Computed values

Q: What does r2SCAN+rVV10//rev-vdW-DF2 give for CH3CH2O adsorbed on Rh(111) precovered with 1.9 (MeCp) per nm² (1.57 nm² cell) (remark: the same calculation in rev-vdW-DF2 missed its lab check on clean surfaces; the slab's lower magnetic state isn't used)?
A: The ΔE_form with CH₄, H₂O and H₂ gases as the energy reference is 1.38 eV.

Q: What does rev-vdW-DF2 give for O adatom on the Ni-terminated (100) facet of δ-Ni₂Si, with lattice parameters b < a < c and 13.4 Si atoms per nm² preadsorbed (in-plane cell area 1.05 nm²) (remark: this method missed its lab check on clean surfaces)?
A: The energy of formation from H₂O(g) and H₂(g) is -1.53 eV and the ΔΔE_ads vs. clean surface (positive = weaker binding) is -1.26 eV.

Q: What does HISS give for an As vacancy near the interface of pseudomorphic In0.5Al0.5As on In0.5Ga0.5As(001) (2.2 Å into the In0.5Al0.5As from interface 1, at a site bonded to 2 Al + 2 In, Fermi level at the VBM of In0.5Ga0.5As, against grey As) (remark: one site in one model; includes a wider rearrangement of the stack; not checked against measurements)?
A: The E_form(q = -2) is 6.34 eV.

Q: What does rev-vdW-DF2 give for Ti(CH3CH(CH3)O)3(CH3C(CH3)O) adsorbed on Si/Ti-terminated Ti5Si3(0001) (remark: this method missed its lab check; the program warned about an electronic state)?
A: The E_f (vs. Ti(s), CH₄(g), H₂O(g), H₂(g)) is 1.32 eV.

Task: estimate the rev-vdW-DF2 result for atomic H on Al-terminated Al₃Ti(110) with 17.1 H per nm² preadsorbed (in-plane cell area 1.4 nm²) (remark: this method missed its lab check on clean surfaces; the search may have missed a lower arrangement of the layer).
Answer: ΔE_f (vs. H₂(g)) -0.04 eV and ΔΔE_ads vs. clean surface (positive = weaker binding) 0.11 eV

Q: What does r2SCAN meta-GGA give for the neutral ruthenium vacancy in Ru₂Al₃ (space group I4/mmm, #139) (Δμ_i ≤ 0 and vacancy E_f ≥ 0 as the only bounds on the rich limits, no limits from other compounds) (remark: not checked against measurements)?
A: The E_f (Ru-rich) is 2.63 eV and the E_f (Al-rich) is 0.71 eV.

Task: estimate the optB88-vdW//rev-vdW-DF2 result for adsorbed CH₃C(CH₂)CH₂ on Al/Ru-terminated RuAl(110) (remark: the same calculation in rev-vdW-DF2 missed its lab check).
Answer: energy of formation from CH₄(g) and H₂(g) 2.29 eV

Q: What does r2SCAN meta-GGA give for an H interstitial near the SiO₂/GaN(11̄00) interface (0.1 Å into the amorphous SiO2 from interface 1, bonded to 1 N at charge +1, bonded to 1 N at charge -1, Fermi level at the VBM of GaN, against H2 molecules) (remark: one site in one model; the H stays a proton, with its electrons on the stack's own atoms; not checked against measurements)?
A: The E_form(q = 0) is 0.97 eV and the E_form(q = -1) is 3.34 eV.